Calculated properties

According to HSE06 on r²SCAN geometries, an O atom (bonded to 1 In and 2 Ga; to 1 In and 3 Ga without the defect; 2.60 Å from the defect) at an O vacancy (charge +2; the missing O was bonded to 2 In and 2 Ga; nearest metals Ga at 2.0 Å, Ga at 2.1 Å, In at 2.4 Å, In at 2.5 Å and Ga at 3.2 Å) in amorphous In-Ga-O with In:Ga = 1:1 (remark: such values missed their lab check; a learned potential made the glass) has a ¹⁷O quadrupole coupling C_Q (eQV_zz/h) of 5.08 MHz.

At the HSE06 on r²SCAN geometries level, an O atom (bonded to 1 In and 2 Ga; 3.41 Å from the defect) at an O vacancy (charge +2; the missing O was bonded to 2 In and 1 Ga; nearest metals In at 2.3 Å, Ga at 2.7 Å, In at 2.8 Å, Ga at 3.1 Å and Ga at 3.3 Å) in amorphous phase of In-Ga-Zn-O with 1:4:1 cation stoichiometry (remark: such values missed their lab check; a learned potential made the glass) shows a ¹⁷O quadrupole coupling C_Q (eQV_zz/h) of 5.95 MHz.

According to HSE06 on r²SCAN geometries, an O atom (bonded to 3 In and 1 Zn at 2.02 to 2.26 Å) in amorphous In-Zn-O with In:Zn = 1:2 (melt-quench model no. 3, without defects) (remark: such values missed their lab check; a learned potential made the glass) has a ¹⁷O quadrupole coupling C_Q (eQV_zz/h) of -2.79 MHz.

At the LAK on r²SCAN geometries level, an O atom (bonded to 3 Ga; 2.37 Å from the defect) at an O vacancy holding one H (charge +1; as H on metal; the missing O was bonded to 3 Ga; nearest metals Ga at 1.9 Å, Ga at 2.3 Å, Ga at 2.7 Å, Ga at 2.9 Å and Ga at 2.9 Å) in amorphous In-Ga-O with In:Ga = 1:2 (remark: such values missed their lab check; a learned potential made the glass) shows a ¹⁷O quadrupole coupling C_Q (eQV_zz/h) of 6.50 MHz.

At the r²SCAN level, an O atom (bonded to 2 In and 1 Ga at 1.81 to 2.13 Å) in amorphous In-Ga-Zn oxide (In:Ga:Zn = 2:3:1) (defect-free, quenched sample 6) (remark: such values missed their lab check; a learned potential made the glass) shows a ¹⁷O quadrupole coupling C_Q (eQV_zz/h) of 5.25 MHz and an asymmetry η$_{Q}$ of the quadrupole coupling tensor of 0.18.

According to LAK on r²SCAN geometries, an O atom (bonded to 3 In; to 4 In without the defect; 3.11 Å from the defect) at interstitial H (charge -1; as a hydroxyl; nearest metals In at 2.5 Å, In at 2.6 Å, In at 2.8 Å, In at 2.9 Å and In at 3.3 Å) in amorphous-phase In$_{2}$O$_{3}$ (remark: such values missed their lab check; a learned potential made the glass; it may ionize in a larger cell; metals trap two of the electrons, and in HSE06 such forms are almost never as stable as charge +1) has a ¹⁷O quadrupole coupling C_Q (eQV_zz/h) of 2.98 MHz.

According to HSE06 on r²SCAN geometries, an O atom (bonded to 2 In and 1 Ga; to 3 In and 1 Ga without the defect; 2.88 Å from the defect) at an O vacancy holding two H (charge 0; as two H on metals; the missing O was bonded to 2 In and 1 Ga; nearest metals Ga at 1.9 Å, In at 2.0 Å, In at 2.1 Å, In at 3.4 Å and In at 3.8 Å) in amorphous In-Ga-O with In:Ga = 2:1 (remark: such values missed their lab check; a learned potential made the glass; the structure isn't a minimum in HSE06; includes a lasting rearrangement of the glass) has a ¹⁷O quadrupole coupling C_Q (eQV_zz/h) of 5.13 MHz.

According to HSE06 on r²SCAN geometries, an O atom (bonded to 2 In and 1 Zn; 2.80 Å from the defect) at an O vacancy holding one H (charge -1; as H on metal; the missing O was bonded to 1 In and 3 Zn; nearest metals Zn at 1.7 Å, Zn at 1.9 Å, In at 2.0 Å, Zn at 2.1 Å and Zn at 3.3 Å) in amorphous phase of In-Ga-Zn-O with 3:1:2 cation stoichiometry (remark: such values missed their lab check; a learned potential made the glass; it may ionize in a larger cell; metals trap two of the electrons, and in HSE06 such forms are almost never as stable as charge +1) has a ¹⁷O quadrupole coupling C_Q (eQV_zz/h) of 5.16 MHz.

According to HSE06 on r²SCAN geometries, an O atom (bonded to 4 In; to 3 In without the defect; 2.33 Å from the defect) at an O vacancy with one H 3.7 Å away (charge -1; as H on metal; the missing O was bonded to 3 In; the metals nearest to the vacant site are In at 1.9 Å, In at 2.0 Å, In at 2.4 Å, In at 2.7 Å and Zn at 4.0 Å) in amorphous In-Zn-O with In:Zn = 5:1 (remark: such values missed their lab check; a learned potential made the glass; the structure isn't a minimum in HSE06; it may ionize in a larger cell; metals trap two of the electrons, and in HSE06 such forms are almost never as stable as charge +1; the sign means little, as η is near 1) has a ¹⁷O quadrupole coupling C_Q (eQV_zz/h) of 2.69 MHz.

According to LAK on r²SCAN geometries, an O atom (bonded to 2 Ga and 2 Zn; 2.84 Å from the defect) at an O vacancy holding two H (charge 0; as two H on metals; the missing O was bonded to 2 Ga and 2 Zn; nearest metals Zn at 1.9 Å, Ga at 2.0 Å, Ga at 2.1 Å, Zn at 2.4 Å and Zn at 3.4 Å) in amorphous phase of In-Ga-Zn-O with 1:3:2 cation stoichiometry (remark: such values missed their lab check; a learned potential made the glass; the sign means little, as η is near 1) has a ¹⁷O quadrupole coupling C_Q (eQV_zz/h) of 2.20 MHz.

At the r²SCAN level, an O atom (bonded to 3 In at 2.09 to 2.17 Å) in amorphous In-Ga-Zn oxide (In:Ga:Zn = 3:1:1) (defect-free, quenched sample 6) (remark: such values missed their lab check; a learned potential made the glass) shows a ¹⁷O quadrupole coupling C_Q (eQV_zz/h) of 5.35 MHz and an asymmetry η$_{Q}$ of the quadrupole coupling tensor of 0.48.

According to r²SCAN, an O atom (bonded to 2 In and 1 Zn; 3.76 Å from the defect) at interstitial H (charge -1; as a hydroxyl; nearest metals In at 2.3 Å, Zn at 2.5 Å, In at 2.5 Å, In at 2.7 Å and Zn at 3.0 Å) in amorphous phase of In-Ga-Zn-O with 5:1:3 cation stoichiometry (remark: such values missed their lab check; a learned potential made the glass; metals trap two of the electrons, and in HSE06 such forms are almost never as stable as charge +1; includes a lasting rearrangement of the glass) has a ¹⁷O quadrupole coupling C_Q (eQV_zz/h) of 4.10 MHz and an asymmetry η$_{Q}$ of the quadrupole coupling tensor of 0.60.

According to LAK on r²SCAN geometries, an O atom (bonded to 3 Ga; 3.71 Å from the defect) at interstitial H (charge +1; as a hydroxyl; nearest metals Ga at 2.3 Å, Ga at 2.4 Å, Ga at 2.6 Å, Zn at 2.6 Å and Ga at 3.1 Å) in amorphous Ga-Zn-O with Ga:Zn = 5:1 (remark: such values missed their lab check; a learned potential made the glass) has a ¹⁷O quadrupole coupling C_Q (eQV_zz/h) of 4.99 MHz.

According to HSE06 on r²SCAN geometries, an O atom (neighbours Zn at 1.96 Å (which has 4 O), Zn at 2.02 Å (3 O), Zn at 2.09 Å (4 O), In at 2.23 Å (6 O); 2.58 Å from the defect) at interstitial H (charge -1; as H on metal; nearest metals Zn at 1.6 Å, Zn at 1.7 Å, Zn at 2.7 Å, In at 2.9 Å and Zn at 3.2 Å) in amorphous In-Zn-O with In:Zn = 1:3 (remark: such values missed their lab check; a learned potential made the glass; usually not the lowest form at this charge; includes a lasting rearrangement of the glass) has a ¹⁷O quadrupole coupling C_Q (eQV_zz/h) of 2.72 MHz and an asymmetry η$_{Q}$ of the quadrupole coupling tensor of 0.53.

At the LAK on r²SCAN geometries level, an O atom (bonded to 4 In; 2.77 Å from the defect) (the higher in coupling of 2 such) at an O vacancy holding two H (charge +2; as one H on metal and a hydroxyl; the missing O was bonded to 3 In and 1 Ga; nearest metals In at 2.1 Å, Ga at 2.2 Å, In at 2.2 Å, In at 2.5 Å and In at 3.4 Å) in amorphous In-Ga-O with In:Ga = 3:1 (remark: such values missed their lab check; a learned potential made the glass) shows a ¹⁷O quadrupole coupling C_Q (eQV_zz/h) of 2.27 MHz.

At the HSE06 on r²SCAN geometries level, an O atom (bonded to 4 Zn; 3.64 Å from the defect) at interstitial H (charge -1; as H on metal; nearest metals Zn at 1.7 Å, Zn at 1.8 Å, Zn at 2.2 Å, Zn at 2.7 Å and Zn at 2.7 Å) in amorphous In-Zn-O with In:Zn = 1:5 (remark: such values missed their lab check; a learned potential made the glass; usually not the lowest form at this charge; the sign means little, as η is near 1) shows a ¹⁷O quadrupole coupling C_Q (eQV_zz/h) of 2.27 MHz.

According to LAK on r²SCAN geometries, an O atom (bonded to 3 Ga and 1 Zn; 3.71 Å from the defect) at an O vacancy with one H 3.5 Å away (charge -1; as H on metal; the missing O was bonded to 2 Ga and 1 Zn; the metals nearest to the vacant site are Ga at 1.3 Å, Ga at 1.8 Å, Zn at 2.1 Å, Ga at 3.2 Å and Ga at 3.5 Å) in amorphous Ga-Zn-O with Ga:Zn = 2:1 (remark: such values missed their lab check; a learned potential made the glass; metals trap two of the electrons) has a ¹⁷O quadrupole coupling C_Q (eQV_zz/h) of 3.26 MHz.

At the HSE06 on r²SCAN geometries level, an O atom (bonded to 2 Ga and 2 Zn at 1.90 to 2.32 Å) in amorphous phase of In-Ga-Zn-O with 1:3:6 cation stoichiometry (melt-quench model no. 8, without defects) (remark: such values missed their lab check; a learned potential made the glass) shows a ¹⁷O quadrupole coupling C_Q (eQV_zz/h) of -4.08 MHz.

At the HSE06 on r²SCAN geometries level, an O atom (bonded to 4 In at 2.19 to 2.24 Å) in amorphous phase of In-Ga-Zn-O with 3:2:1 cation stoichiometry (melt-quench model no. 7, without defects) (remark: such values missed their lab check; a learned potential made the glass) shows a ¹⁷O quadrupole coupling C_Q (eQV_zz/h) of 2.44 MHz.

According to r²SCAN, an O atom (bonded to 3 In and 1 Zn; 3.00 Å from the defect) at an O vacancy with one H 2.5 Å away (charge -1; as H on metal; the missing O was bonded to 2 In and 2 Zn; the metals nearest to the vacant site are In at 1.6 Å, In at 1.9 Å, In at 2.5 Å, Zn at 2.5 Å and Zn at 2.8 Å) in amorphous phase of In-Ga-Zn-O with 5:1:6 cation stoichiometry (remark: such values missed their lab check; a learned potential made the glass; it may ionize in a larger cell; metals trap two of the electrons, and in HSE06 such forms are almost never as stable as charge +1; includes a lasting rearrangement of the glass; the sign means little, as η is near 1) has a ¹⁷O quadrupole coupling C_Q (eQV_zz/h) of 2.48 MHz and an asymmetry η$_{Q}$ of the quadrupole coupling tensor of 0.94.

At the LAK on r²SCAN geometries level, an O atom (bonded to 3 Ga; 3.76 Å from the defect) at an O vacancy (charge 0; the missing O was bonded to 2 Ga; nearest metals Ga at 1.4 Å, Ga at 1.6 Å, Ga at 2.7 Å, Ga at 3.6 Å and Ga at 3.6 Å) in amorphous-phase Ga$_{2}$O$_{3}$ (remark: such values missed their lab check; a learned potential made the glass; the sign means little, as η is near 1) shows a ¹⁷O quadrupole coupling C_Q (eQV_zz/h) of -4.78 MHz.

At the r²SCAN level, an O atom (bonded to 1 Ga and 3 Zn; 3.58 Å from the defect) at an O vacancy with one H 2.4 Å away (charge -1; as H on metal; the missing O was bonded to 4 Zn; the metals nearest to the vacant site are Zn at 1.6 Å, Zn at 1.6 Å, Zn at 1.8 Å, Zn at 2.3 Å and Zn at 3.2 Å) in amorphous Ga-Zn oxide (Ga:Zn = 1:5) (remark: such values missed their lab check; a learned potential made the glass; the structure isn't a minimum in HSE06; it may ionize in a larger cell; metals trap two of the electrons, and in HSE06 such forms are almost never as stable as charge +1) shows a ¹⁷O quadrupole coupling C_Q (eQV_zz/h) of -2.55 MHz and an asymmetry η$_{Q}$ of the quadrupole coupling tensor of 0.30.

At the LAK on r²SCAN geometries level, an O atom (bonded to 2 In and 2 Zn; 4.00 Å from the defect) at an O vacancy with one H 2.6 Å away (charge -1; as H on metal; the missing O was bonded to 3 In and 1 Zn; the metals nearest to the vacant site are In at 1.8 Å, Zn at 2.3 Å, In at 2.3 Å, In at 2.6 Å and Zn at 2.8 Å) in amorphous phase of In-Ga-Zn-O with 2:1:3 cation stoichiometry (remark: such values missed their lab check; a learned potential made the glass; it may ionize in a larger cell; metals trap two of the electrons, and in HSE06 such forms are almost never as stable as charge +1) shows a ¹⁷O quadrupole coupling C_Q (eQV_zz/h) of 3.21 MHz.

At the LAK on r²SCAN geometries level, an O atom (bonded to 4 In; 2.70 Å from the defect) at an O vacancy (charge 0; the missing O was bonded to 4 In; nearest metals In at 1.8 Å, In at 2.1 Å, In at 2.2 Å, In at 2.8 Å and In at 3.5 Å) in amorphous phase of In-Ga-Zn-O with 4:1:1 cation stoichiometry (remark: such values missed their lab check; a learned potential made the glass; includes a lasting rearrangement of the glass) shows a ¹⁷O quadrupole coupling C_Q (eQV_zz/h) of -1.83 MHz.